Simulation summary

V3HfO6 in No. 148 (cell parameters taken from HfNb3O6) was studied in r²SCAN, where its largest spin moment on one atom equals 1.876 μB.
LuNi2Al5 in Immm was studied in MACE-MPA-0 (machine-learned potential), where its shear modulus (Hill average) equals 56.16 GPa, its Young's modulus (Hill average) equals 143.0 GPa, its Poisson's ratio (Hill average) equals 0.273, its longitudinal speed of sound in a polycrystal equals 5.705 km/s, its transverse speed of sound in a polycrystal equals 3.189 km/s and its elastic Debye temperature equals 418.9 K.
Cd2AlBiO6 in R3 was studied in r²SCAN, where its hole mass (harmonic mean over directions) equals 2.068 m_e.
RuPdF6 in No. 149 was studied in MACE-MPA-0 (machine-learned potential), where its elastic constant C44 equals 21.84 GPa, its Poisson's ratio (Hill average) equals 0.301, its longitudinal speed of sound in a polycrystal equals 3.761 km/s, its transverse speed of sound in a polycrystal equals 2.006 km/s and its elastic Debye temperature equals 277.6 K.
Within HISS, Ag7Ru in No. 139 is found to have a computed band gap of 0.0 eV.
Co3Fe in No. 123 was studied in PBEsol+SOC (remark: not the ground state), where its density of states within about 0.4 eV of the Fermi level equals 1.598 states/eV per atom, its largest spin moment on one atom equals 2.387 μB and its largest orbital moment on one atom, in size equals 0.067 μB.
Within SevenNet-0 (machine-learned potential), LaNiCuSi2 in P4/nmm (+1.5% biaxial strain in the (001) plane) is found to have a volume of 17 Å³ per atom.
Within PET-OMat-S (machine-learned potential), V3MnAl2C2 in P3m1 is found to have a lowest optical phonon at the zone centre (negative if imaginary) of 97.27 cm⁻¹.
Within r²SCAN, Al2YLaO6 in No. 44 (+1.6% strain applied along the [100] axis) is found to have a hole mass (harmonic mean over directions) of 1.652 m_e, an energy relative to the unstrained cell of 2.716 meV/atom and a uniaxial stress, positive in tension of 5.363 GPa.
Within r²SCAN, InAl2As3 in Imm2 (+2% uniaxial strain along [001]) is found to have a mean electron effective mass of 0.10 electron masses.
Within HSE06+D3, C3FBrTe3 in No. 14 (4 GPa) is found to have a lattice constant a of 3.946 Å, a lattice constant b of 11.38 Å, a lattice constant c of 14.70 Å, a density of 5.245 g/cm³, a mean distance to the nearest neighbour of 1.750 Å and a mean distance from the F site to its first shell of neighbours of 1.332 Å.
LaHgGa in P63/mmc was studied in LDA, where its density of states within about 0.2 eV of the Fermi level equals 0.797 states/eV per atom.